First-principles data

Rb5ClI4 [Immm, #71]; r²SCAN; hole eff. mass (directional harmonic avg.): 1.472 m_e